Compound	Symmetry	Case	Theory	Remark	Theoretical band gap [eV]
fcc RuH(110) surface	-	t_film = 5.6 Å	HISS	-	0.00
Sr2InAs2(100) surface	Cmc2_1, No. 36	t_film = 8.6 Å	hybrid DFT (HSE06)	-	0.77
Tl2MnSnCl6	R-3, No. 148	-	HISS	not the ground state	3.24
Ag5Cu	Amm2	-	hybrid DFT (HSE06)	-	0.00
ordered In0.5Ga0.5Te0.25Se0.5S0.25	Pm, No. 6	-	rev-vdW-DF2	-	0.31
TiRu5Si4(110) surface	P4/mmm, No. 123	t_film = 4.2 Å	hybrid DFT (HSE06)	-	0.00
TiTaW(11-20) surface	P3m1, No. 156	t_film = 11.3 Å	DFT (r2SCAN)	-	0.00
Y3RhNi(010) surface	P2_1/m, No. 11	t_film = 5.9 Å	r²SCAN+rVV10	-	0.00
Mg2Hf2Pt3(10-11) surface	R-3m, No. 166	t_film = 11.7 Å	DFT (r2SCAN)	-	0.00
MgCoGe	P4/nmm	-	hybrid DFT (HSE06)	-	0.00
VTe4	P4/nbm, No. 125	2D sheet, 2 layers thick	r²SCAN+D3(BJ)	-	0.00
Zr2Ru3NiGe3	Amm2	-	hybrid DFT (HSE06)	-	0.00